Ge(111), with one H on each top Ge atom, etch step (*Ge)GeH2Cl + H(g) → *Ge• + GeH3Cl(g) (H• breaking the last Ge-Ge back bond), 1.25 nm² cell by transition-state theory on HSE06-D3(BJ)//r2SCAN+rVV10 with a CCSD(T) cluster correction (remark: this method missed its lab check on barriers; semilocal DFT tends to lower or remove radicals' barriers) → log10 of the pseudo-first-order rate constant in s⁻¹ per free site, from the gas at 1 Torr and 25 °C -0.1, log10 of the pseudo-first-order rate constant in s⁻¹ per free site, from the gas at 1 Torr and 250 °C 2.2, log10 of the pseudo-first-order rate constant in s⁻¹ per free site, from the gas at 1 Torr and 600 °C 3.4
α-cristobalite SiO$_{2}$(101) with 4.9 Q3 silanols (single Si-OH) per nm², reaction O-Mn(iPr-amd)* + NH3 → O-Mn(NH2)* + HiPr-amd (co-reactant's ligand exchange; following O-H* + Mn(iPr-amd)2 → O-Mn(iPr-amd)* + HiPr-amd; the grafted Mn is bonded to one O and one OH of the surface; iPr-amd = N,N'-diisopropylacetamidinato), 1.63 nm² cell by transition-state theory on HSE06-D3(BJ)//r2SCAN+rVV10 (remark: r2SCAN+rVV10 missed its lab check on barriers; a barrierless path may exist) → lg(r/s⁻¹) per free surface site, gas → TS, 1 Torr, 200 °C 1.3, lg(r/s⁻¹) per free surface site, gas → TS, 1 Torr, 300 °C 1.4, lg(r/s⁻¹) per free surface site, gas → TS, 1 Torr, 400 °C 1.5, log10 k$_{ads}$→TS (k in s⁻¹) at 100 °C 1.2, log10 k$_{ads}$→TS (k in s⁻¹) at 200 °C 3.5, log10 k$_{ads}$→TS (k in s⁻¹) at 300 °C 5.0
(001)-oriented Si with an otherwise Cl-saturated 2×1 surface reconstruction, reaction B(CH3)3(g) → B(CH3)2* + CH3* (dissociative adsorption) at the two atoms of one dimer (bare Si and bare Si), 2.36 nm² cell by transition-state theory on RPBE//r2SCAN+rVV10 (remark: r2SCAN+rVV10 missed its lab check on barriers) → log_10 r for barrier crossing from the gas phase (r in s⁻¹ per unoccupied site, p = 1 Torr, T = 400 °C) -6.0, log_10 r for barrier crossing from the gas phase (r in s⁻¹ per unoccupied site, p = 1 Torr, T = 600 °C) -4.3, log_10 r for barrier crossing from the gas phase (r in s⁻¹ per unoccupied site, p = 1 Torr, T = 800 °C) -3.2, log_10 r for barrier crossing from the gas phase (r in s⁻¹ per unoccupied site, p = 1 Torr, T = 1000 °C) -2.5
β-Si$_{3}$N$_{4}$(0001) (NH$_{2}$: 6.0/nm², NH: 6.0/nm²), reaction N-H* + GeH4 → N-GeH3* + H2 (first ligand exchange), 1.50 nm² cell by transition-state theory on RPBE//r2SCAN+rVV10 (remark: r2SCAN+rVV10 missed its lab check on barriers) → log_10 r for barrier crossing from the gas phase (r in s⁻¹ per unoccupied site, p = 1 Torr, T = 100 °C) -28.2, log_10 r for barrier crossing from the gas phase (r in s⁻¹ per unoccupied site, p = 1 Torr, T = 200 °C) -21.8, log_10 r for barrier crossing from the gas phase (r in s⁻¹ per unoccupied site, p = 1 Torr, T = 300 °C) -17.6, log_10 r for barrier crossing from the gas phase (r in s⁻¹ per unoccupied site, p = 1 Torr, T = 400 °C) -14.6